Simulation summary

At the r²SCAN level, Al3Sc (space group Pm-3m) (L12 structure, in tension along [210], other stresses relaxed) shows a lateral strain normal to both the tensile axis and [001] at 15% elongation of -1.7 %, a lateral strain normal to both the tensile axis and [001] at 17.5% elongation of -1.7 %, a lateral strain normal to both the tensile axis and [001] at 18.8% elongation of -1.7 % and a lateral strain normal to both the tensile axis and [001] at 20% elongation of -1.3 %.
According to r²SCAN, tetragonal SiO2 (space group P41212) (α-cristobalite, uniaxial tension along [100], other stresses relaxed) has a lateral strain normal to both the tensile axis and [010] at 38.8% elongation of -20.0 %, a lateral strain normal to both the tensile axis and [010] at 39.4% elongation of -19.8 %, a lateral strain normal to both the tensile axis and [010] at 40% elongation of -19.6 %, a lateral strain normal to both the tensile axis and [010] at 40.6% elongation of -19.2 %, a lateral strain normal to both the tensile axis and [010] at 41.2% elongation of -18.9 % and a lateral strain normal to both the tensile axis and [010] at 42.5% elongation of -18.2 %.
At the r²SCAN level, an ordered alloy with O on 1 of 16 Ge sites in Ge (space group Fd-3m) (neutral Ge15O cell of symmetry Imm2, in tension along [111], other stresses relaxed) (remark: the cell distorts with no load, and only one orientation of that was followed) shows a lateral strain normal to both the tensile axis and [01-1] at 1% elongation of -0.1 %, a lateral strain normal to both the tensile axis and [01-1] at 2.5% elongation of -0.4 %, a lateral strain normal to both the tensile axis and [01-1] at 5% elongation of -0.7 %, a lateral strain normal to both the tensile axis and [01-1] at 7.5% elongation of -1.0 %, a lateral strain normal to both the tensile axis and [01-1] at 10% elongation of -1.0 % and a lateral strain normal to both the tensile axis and [01-1] at 12.5% elongation of -1.3 %.
According to r²SCAN, hexagonal titanium boride TiB2 (space group P6/mmm) (structure type AlB2, tensile axis ∥ [0001], other σ_ij = 0) (remark: past the first instability in r2SCAN) has a transverse strain ε_[2-1-10] under an applied tensile strain of 27.5% of -1.9 %, a transverse strain ε_[2-1-10] under an applied tensile strain of 30% of -2.0 %, a transverse strain ε_[2-1-10] under an applied tensile strain of 32.5% of -2.1 %, a transverse strain ε_[2-1-10] under an applied tensile strain of 35% of -2.2 %, a transverse strain ε_[2-1-10] under an applied tensile strain of 37.5% of -2.4 % and a transverse strain ε_[2-1-10] under an applied tensile strain of 40% of -2.5 %.
At the r²SCAN level, cubic nickel silicide Ni3Si (space group Pm-3m) (L1_2 phase, under uniaxial tensile stress along [110]) (remark: past the first instability in r2SCAN) shows a transverse strain ε_[001] under an applied tensile strain of 5% of -2.5 %, a transverse strain ε_[001] under an applied tensile strain of 7.5% of -3.8 %, a transverse strain ε_[001] under an applied tensile strain of 8.1% of -4.2 %, a transverse strain ε_[001] under an applied tensile strain of 8.8% of -4.7 %, a transverse strain ε_[001] under an applied tensile strain of 9.3% of -5.0 % and a transverse strain ε_[001] under an applied tensile strain of 10% of -5.5 %.
At the r²SCAN level, an ordered alloy with chromium at a site fraction x = 1/16 on the copper sublattice of Cu (space group Fm-3m) (neutral Cu15Cr cell with Im-3m symmetry, [110] tension, lateral contraction and shears free to relax) shows a lateral strain normal to both the tensile axis and [001] at 8.8% elongation of 2.3 % and a lateral strain normal to both the tensile axis and [001] at 10% elongation of 3.0 %.
According to r²SCAN, AlAs (space group F-43m) (under a constant hydrostatic pressure of 4 GPa, in tension along [100], other stresses relaxed, stress and strain counted from the hydrostatic state) (remark: past the first instability in r2SCAN) has a lateral strain normal to both the tensile axis and [010] at 27.5% elongation of -5.9 %, a lateral strain normal to both the tensile axis and [010] at 30% elongation of -6.3 %, a lateral strain normal to both the tensile axis and [010] at 32.5% elongation of -7.1 % and a lateral strain normal to both the tensile axis and [010] at 35% elongation of -8.1 %.
According to r²SCAN, cubic molybdenum silicide Mo3Si (space group Pm-3n) (structure type Cr3Si, tensile axis ∥ [111], other σ_ij = 0) has a lateral strain normal to both the tensile axis and [1-10] at 15% elongation of -3.9 %, a lateral strain normal to both the tensile axis and [1-10] at 17.5% elongation of -4.5 %, a lateral strain normal to both the tensile axis and [1-10] at 20% elongation of -5.1 %, a lateral strain normal to both the tensile axis and [1-10] at 22.5% elongation of -5.8 % and a lateral strain normal to both the tensile axis and [1-10] at 25% elongation of -6.5 %.
According to r²SCAN, cubic niobium nitride NbN (space group Fm-3m) (uniaxial tension along [100] superimposed on a constant hydrostatic tensile stress of 2 GPa, other stress components relaxed, stress and strain relative to the hydrostatic state) (remark: in r2SCAN the structure is unstable, or nearly so, even before it's strained) has a transverse strain ε_[010] under an applied tensile strain of 1% of -0.2 %, a transverse strain ε_[010] under an applied tensile strain of 2.5% of -0.4 %, a transverse strain ε_[010] under an applied tensile strain of 5% of -0.9 %, a transverse strain ε_[010] under an applied tensile strain of 7.5% of -1.3 %, a transverse strain ε_[010] under an applied tensile strain of 10% of -1.7 % and a transverse strain ε_[010] under an applied tensile strain of 12.5% of -2.1 %.
At the r²SCAN level, an ordered alloy with niobium at a site fraction x = 1/16 on the tungsten sublattice of W (space group Im-3m) (W15Nb cell in Pm-3m, no net charge, uniaxial-stress tension in [100], other stress components zero) shows a transverse strain ε_[010] under an applied tensile strain of 1% of -0.3 %, a transverse strain ε_[010] under an applied tensile strain of 2.5% of -0.6 %, a transverse strain ε_[010] under an applied tensile strain of 5% of -1.3 %, a transverse strain ε_[010] under an applied tensile strain of 7.5% of -2.0 %, a transverse strain ε_[010] under an applied tensile strain of 10% of -2.7 % and a transverse strain ε_[010] under an applied tensile strain of 12.5% of -3.5 %.
At the r²SCAN level, cubic CuBe intermetallic (space group Pm-3m) (tensile axis ∥ [111], all other σ_ij = 0) (remark: past the first instability in r2SCAN) shows a transverse strain ε_[1-10] under an applied tensile strain of 12.5% of -2.1 %, a transverse strain ε_[1-10] under an applied tensile strain of 15% of -2.5 %, a transverse strain ε_[1-10] under an applied tensile strain of 17.5% of -3.1 %, a transverse strain ε_[1-10] under an applied tensile strain of 20% of -3.5 %, a transverse strain ε_[1-10] under an applied tensile strain of 22.5% of -4.0 % and a transverse strain ε_[1-10] under an applied tensile strain of 25% of -4.5 %.
According to r²SCAN, cubic strontium fluoride SrF2 (space group Fm-3m) (cubic fluorite phase, [100] tensile loading, zero lateral and shear stresses) (remark: past the first instability in r2SCAN) has a transverse strain ε_[010] under an applied tensile strain of 32.5% of -4.0 %, a transverse strain ε_[010] under an applied tensile strain of 35% of -3.8 %, a transverse strain ε_[010] under an applied tensile strain of 37.5% of -3.4 %, a transverse strain ε_[010] under an applied tensile strain of 40% of -3.0 %, a transverse strain ε_[010] under an applied tensile strain of 42.5% of -2.6 % and a transverse strain ε_[010] under an applied tensile strain of 45% of -2.2 %.